Mg2OS in #59 | Kwant, on bands from HSE06 with spin-orbit coupling (remark: or less) | peak forward tunnelling current -6 log₁₀ of A/cm² | tunnelling current at a reverse bias of 0.3 V -6 log₁₀ of A/cm²
Sr3Cu4 in #63 | r2SCAN meta-GGA | volume 24.2 Å³/atom
B2 ScZn | r2SCAN meta-GGA | density 4.96 g/cm³ | energy above competing phases -56 meV/atom | cohesive energy 3.16 eV/atom | states at Fermi level 0.75 per eV per atom
K2Pb2Ge2O7 in #147, (0001) slab | r2SCAN+rVV10 | ionization potential 4.84 eV